DFT results

1. NiPS3 (nickel hexathiohypodiphosphate) in #12: PBE+D3(BJ) (remark: not the ground state) ΔEf -0.34 eV per atom
2. Cu2Al3 in #164: DFT-PBE ΔEf -0.17 eV per atom
3. B3C6P2N in #1: PET-OMAD-S (machine-learned potential) ΔEf 0.14 eV per atom
4. Pt3CoSi4 in Cmc21: DFT-r2SCAN (remark: doubtful: it includes the strain energy of another functional's geometry) ΔEf -0.64 eV per atom
5. TaNbMo2Ir4Si4 in Pm: SevenNet-l3i5 (machine-learned potential) ΔEf -0.72 eV per atom
6. GaAl2N2As in #119: DFT (LDA) ΔEf -0.70 eV per atom
7. corundum (aluminium oxide): PBEsol+D3(BJ) (remark: doubtful: it includes the strain energy of another functional's geometry) ΔEf -3.16 eV per atom; vs experiment: formation enthalpy = -1669.8 kJ/mol (α, 298 K)
8. In3Al3SbP2As3 in P31m: PET-OMat-S (machine-learned potential) ΔEf -0.31 eV per atom
9. PdCoIr2Si8 in #65: MACE-MPA-0 (machine-learned potential) ΔEf -0.42 eV per atom
10. Pt3Se4Te2 in #12: PET-OMAD-S (machine-learned potential) (remark: doubtful: it relaxed to a cell whose proportions differ from the given one's by over 8%) ΔEf -0.39 eV per atom
11. Hf3Se5Te in #146: PBE+D3(BJ) ΔEf -1.24 eV per atom
12. SnBiSbSe4 in R3m, sheet, 1 layer: vdW-DF-cx (remark: doubtful: it includes the strain energy of another functional's geometry) ΔEf -0.37 eV per atom
13. Ge2Bi2Se5 in #164: rev-vdW-DF2 ΔEf -0.32 eV per atom
14. ZrTaCN in #156: MACE-MPA-0 (machine-learned potential) ΔEf -1.08 eV per atom
15. YScAl2N4 in R-3m: MACE-MPA-0+D3(BJ) (machine-learned potential) ΔEf -1.55 eV per atom
16. Ba3SrAg8As8 in #139: PET-OMAD-S (machine-learned potential) ΔEf -0.48 eV per atom